Computed values

1. SnWO5 (Pm), +3.6% shear strain between [100] and [010]: PBE τ 1.876 GPa
2. orthorhombic O8TiVW2 (Pmmm), +5.4% shear deformation between [010] and [001]: r2SCAN (remark: doubtful) τ 2.938 GPa
3. cubic barium metatitanate, +2.25% shear deformation between [110] and [001]: PBE τ 2.680 GPa
4. tetragonal GeMg2S4Zn (P4mm), +3% shear deformation between [100] and [001]: r2SCAN τ 1.332 GPa